Compound  Space group  Case  Method  Result
tetragonal GaO4Zn3  I-42m, no. 121  -  BEEF-vdW  density of electronic states g(E) within roughly 0.4 eV on either side of the Fermi level 0.104 states/eV per atom
orthorhombic Fe2Ir3Ni2  Cmcm, no. 63  -  DFT (PBEsol)  density of electronic states g(E) within roughly 0.4 eV on either side of the Fermi level 1.059 states/eV per atom; spin polarization around the Fermi energy 8.43 %; shear modulus (VRH average) 146.3 GPa; E_VRH 370.9 GPa; maximum local spin moment 2.473 Bohr magnetons; enthalpy of mixing ΔH_mix from the I4/mmm end members Ir3Ni4 and Ir3Fe4 -54.14 meV/atom
Na3AuIn2  Fd-3m  neutral In vacancy, 24-atom cell  optB88-vdW  density of electronic states g(E) within roughly 0.4 eV on either side of the Fermi level 0.372 states/eV per atom
Ti3CoPd2  P4/mmm  neutral Co vacancy, 24-atom cell  DFT (PBEsol)  density of electronic states g(E) within roughly 0.4 eV on either side of the Fermi level 1.183 states/eV per atom; spin polarization around the Fermi energy 0.99 %; maximum local spin moment 0.316 Bohr magnetons